Crystal  Functional  Surface energy σ [J m⁻²]  Surface-clearing potential [eV]  Mean surface stress [N/m]  Distance to the nearest phase boundary [eV]  Segregation energy E_seg [eV]
Bi in Si(001) under −2% strain exposed to Cl at Δμ_Cl = −0.42 eV  Ours   (LDA)  0.772  -0.995  0.578  0.58  -1.90